Calculated properties

According to DFT (r2SCAN), WNiP [P-62m] (r2SCAN-relaxed structure) has an average Fermi velocity of 2.68 ×10⁵ m/s.
At the DFT (r2SCAN) level, a Si dangling bond (Si_3≡Si•) with added H near the HfO2/Si(001) interface (0.7 Å deep in Si, interface 2, bottom Si(001)/HfO2 interface) (remark: one site in one model; a lower structure may be missing; the same calculation in HSE06 missed its lab check) shows a H binding energy for a Fermi level at the top of the Si valence band, measured from interstitial H lying 7.9 Å into the Si (positive means bound) of 2.01 eV, a binding energy with respect to the hydrogen interstitial 7.9 Å deep in the silicon (positive when bound) for a Fermi level in the middle of the silicon band gap of 2.01 eV and an Eb (relative to H_i at 7.9 Å depth in Si, EF = EC of Si, positive if bound) of 1.63 eV.
According to RPA+rSE@PBEsol//r2SCAN+rVV10, NH3 adsorbed on Si(100)-(2×1), with one H on each dimer atom (coverage 0.85 per nm², intact) (remark: not checked against measurements) has an adsorption energy (negative if bound) of -0.28 eV.
At the PBEsol ΔSCF on r2SCAN+rVV10 geometries level, a Cl atom (bonded to Si of the surface) of reacted ClF3 (split into Cl (on Si) and 3 × F (on Si)) on clean NiSi(010) (Pnma setting, b the shortest axis) (areal coverage of 0.89 per square nanometer) (remark: not checked against measurements; the thin slab distorts; the surface is metastable, as it has a lower form; other products may be lower) shows an EB(Cl 2p3/2) + Φ(adsorbate-free surface) − EB(Cl 2p3/2 of Cl bonded to 3 F in gas-phase ClF3) of -9.43 eV.
According to r2SCAN-D4//ωB97X-D3(BJ), the gas-phase dissociation LaCl3(OH2) → LaCl3 + H2O (remark: not checked against measurements) has a bond dissociation energy (BDE) at 0 K of 0.97 eV.
At the RPBE level, interstitial He in Al [Fm-3m] (in the lowest form on its migration path) (remark: a rival form or path lies close; the same calculation in PBEsol missed its lab check) shows a defect relaxation volume of 15.3 Å3.
According to scalar-relativistic CCSD(T), a pair of neutral Se and Au atoms in vacuum (lowest state found, impact parameter b = 0, vs. Ecm) (remark: not checked against measurements) has a classical turning point at 1000 eV of 0.692 angstrom and a classical turning point at 3000 eV of 0.509 angstrom.
At the r2SCAN+rVV10 level, GeH4/α-Al2O3(0001) (clean surface) (molecular adsorbate, areal density 0.73 nm⁻²) (remark: not checked against measurements) shows an adsorption energy (negative if bound) of -0.53 eV.
At the DFT-PBEsol level, polar o-HfO2 with 12.5% of the cations replaced by In and 3.12% of the O sites left vacant as compensation (at zero stress, one Hf28In4O62 SQS realization, spatially uniform switching, roles of polar and spacer layers exchanged) (remark: the same calculation in r2SCAN+rVV10 missed its lab check; real films switch at far lower fields) shows an intrinsic coercive field from the maximum slope of the switching path, forward of 11.7 MV/cm and a backward-switching intrinsic Ec, from the steepest gradient of the energy–polarization path of 14.7 MV/cm.
According to PBE0-D3(BJ)//ωB97X-D3(BJ), the removal of one chlorine atom from an isolated AlCl2(NH3) molecule to leave AlCl(NH3) (remark: not checked against measurements) has a bond dissociation energy (BDE) at 0 K of 3.80 eV.
At the LAK level, Y-for-Al substitution in the TiN(001)/a-Al2O3/TiN(001) stack (excess O: 5.2 nm⁻²) (3.6 Å from the electrode's outer plane at interface 1, in the amorphous Al2O3, at a site bonded to 1 N + 5 O, 8.6×10¹³ per cm²) (remark: one site in one model; the defect moves or rebonds away from this site; includes a wider rearrangement of the stack; not checked against measurements) shows a formation energy at the electrode's Fermi level (against hcp Y and fcc Al) of -2.54 eV.
According to optB88-vdW//r2SCAN+rVV10, the reaction MoCl5 → MoCl4* + Cl* at a full inhibitor layer of butanal (bound by butanal → C4H7O* + ½ H2; 5.6 per nm²), less one molecule per cell, on clean TiN (100) facet (surface cell area 1.78 nm²) (remark: not checked against measurements; from a constrained structure, not a true saddle; its electronic state is in doubt; the adsorbed precursor is ionized, so this holds only at about one per cell) has an Ea from the adsorbed state of 0.54 eV.
At the harmonic transition-state theory on r2SCAN+rVV10//rev-vdW-DF2 level, the dissociation of adsorbed Ta(NH2)(HF)F3 to adsorbed Ta(NH2)F3 and HF on N-terminated ε-TaN(10-11) (remark: the same calculation in rev-vdW-DF2 missed its lab check on barriers; freeing the products takes more than this barrier; a reactant or product has no intact minimum) shows a log10(kf/s⁻¹) at 200 °C of 10.8, a log10(kf/s⁻¹) at 300 °C of 11.1 and a log10(kf/s⁻¹) at 400 °C of 11.4.
According to rev-vdW-DF2, a 2-atom Ir cluster on monolayer MoS2 (unreacted with the surface) (remark: the same calculation in r2SCAN+rVV10 missed its lab check; rests on an intact structure that is metastable against reacting with the surface) has an energy of the heaped or upright form less the flat-lying form of 0.85 eV.
At the ωB97M-V/SMD//B3LYP-D4 level, the first intermediate in the aqueous cleavage of the B-O bond of B(OH)2-OSi(OH)3 (a cluster model of borosilicate glass) by water (helped by ethylenediamine) (3 further explicit waters, etchant at 1 mol/L, associative path; at this point: adduct) shows a B-O Wiberg bond order (bond to the leaving group) of 0.84, an IAO-derived charge of the boron center of 0.89 e and a q_IAO(leaving O) of -0.90 e.
At the DFT-PBEsol level, the Σ9 (111)/(-1-15)[1-10] asymmetric tilt grain boundary in rock-salt HfN (remark: not checked against measurements; a lower structure may exist) shows a GBE (grain boundary energy) of 2.143 J m⁻².
At the scalar-relativistic LDA level, a pair of neutral P and Hg atoms in vacuum (lowest electronic state found, relative to the separated-atom limit) (remark: not checked against measurements) shows a pair potential V(r) at r = 2 Å of 0.462 eV, a pair potential V(r) at r = 2.2 Å of -0.194 eV, a pair potential V(r) at r = 2.4 Å of -0.425 eV and a pair potential V(r) at r = 2.6 Å of -0.492 eV.
At the RPBE//r2SCAN+rVV10 level, the reaction O-Hf(MeCp)2(OMe)* + O3 → O-Hf(MeCp)(OMe)(MeCpO3)* (oxidant's insertion; following O-H* + Hf(MeCp)2Me(OMe) → O-Hf(MeCp)2(OMe)* + CH4; the grafted Hf is bonded to one O of the surface) on OH-terminated α-cristobalite SiO2(101), 4.9 single SiOH/nm² (1.63 nm² supercell) (remark: not checked against measurements) shows an adsorption energy prior to reaction, negative for binding of -0.22 eV, a reaction energy with the separated reactants as the zero of energy, to the product of -0.34 eV and an E(product, best site found) − E(separated reactants) of -0.49 eV.
At the rev-vdW-DF2 level, the bond-breaking step that turns adsorbed CH3CH into adsorbed CH3C plus hydrogen adatom on Al/Co-terminated CoAl(110) (remark: this method missed its lab check) shows a barrier height from the adsorbed reactant to the transition state of 0.00 eV.
According to HISS, interstitial F in non-crystalline In-Zn oxide of metal ratio In:Zn = 1:2 (at a site where it rests at charge -1 as a fluoride ion, with F bonded to Zn at 2.08 Å, Zn at 2.26 Å, Zn at 2.29 Å, Zn at 2.31 Å, Fermi level at the conduction band minimum, against ½F2) (remark: a learned potential made the glass; not checked against measurements; one site in one model) has a formation energy of the defect in the -1 charge state of -3.23 eV.
According to scalar-relativistic LDA, a pair of neutral N and Rb atoms in vacuum (lowest electronic state found, relative to the separated-atom limit) (remark: not checked against measurements) has a pair potential V(r) at r = 1 Å of 40.91 eV, a pair potential V(r) at r = 1.1 Å of 23.78 eV, a pair potential V(r) at r = 1.2 Å of 13.77 eV, a pair potential V(r) at r = 1.3 Å of 7.932 eV, a pair potential V(r) at r = 1.4 Å of 4.504 eV and a pair potential V(r) at r = 1.5 Å of 2.482 eV.
At the r2SCAN+rVV10 on rescaled r2SCAN geometries level, a F_i center in Al3Sc (scandium trialuminide) [Pm-3m] (a further low-energy defect structure, 2 Al adjacent to the F atom, which lies 1.48 Å from the closest ideal Al site) (remark: not checked against measurements) shows a ZPE-uncorrected site energy measured from the r2SCAN-preferred fluorine site (coordination of 3 Al and 1 Sc) of 0.10 eV.
At the r2SCAN on r2SCAN+rVV10 geometries level, the reaction Ti-O + HF → Ti-F + H-O of one molecule with one Ti-O bond in amorphous-phase TiO2 (one scissile bond of 1.78 Å selected for a low-lying transition state, with 5 O around the target Ti and 2 Ti around the leaving O, whose other bond is at 131° to it) (remark: barely checked against measurements; a learned potential made the glass; other bonds change too; probably about 0.2 eV too low, to judge by coupled cluster on molecules; the search is unsure in glasses with a metal; includes the molecule's move from another atom, where it may react more easily; the attacked bond doesn't fully break) shows an activation energy relative to the molecule's lowest-energy state next to the bond of 0.13 eV.
At the rev-vdW-DF2 level, SiCl3OC(CH3)(CHC(CH3)(O)) adsorbed on Si-terminated MnP-type RhSi(011) (axes b < a < c) (remark: this method missed its lab check on binding energies; a lower, chelated state may have been missed) shows a Gibbs free energy change on adsorption (harmonic) at 200 °C and 10 Pa of -0.60 eV, a Gibbs free energy change on adsorption (harmonic) at 300 °C and 10 Pa of -0.29 eV and a Gibbs free energy change on adsorption (harmonic) at 400 °C and 10 Pa of 0.02 eV.